DFT results

LuScAs2O8 (I-4m2) by PBEsol => computed band gap 3.8 eV